Calculated properties

## M-yttrium tantalate (No. 15)
DFT (r2SCAN) results
remark: doubtful: it includes the strain energy of another functional's geometry
energy relative to the P-4m2 structure: -236.0 meV/atom

## ordered Zn0.5Cd0.5Te (No. 122)
bond-order (force field) results
energy relative to the P-4m2 structure: -3.27 meV/atom

## ordered Hf0.5Zr0.5O2 (No. 88)
DFT (PBEsol) results
energy relative to the P-4m2 structure: -0.54 meV/atom

## wolframite-type scandium tantalate
MS2 results
remark: doubtful: it includes the strain energy of another functional's geometry
energy relative to the P-4m2 structure: -143.5 meV/atom